{"compound": "MoOCl4 adsorbed on Si0.5Ge0.5(100)-(2×1), with one H on each dimer atom", "system": "coverage 0.82 per nm², intact", "method": "r2SCAN+rVV10", "remark": "the gap nearly closes, so it's sensitive to the cell and method; one random arrangement of the alloy", "shortest bond from adsorbate Mo to surface H [Å]": 2.25, "largest change in Mo-Cl bond length on adsorption [Å]": 0.065, "largest change in Mo-O bond length on adsorption [Å]": -0.001}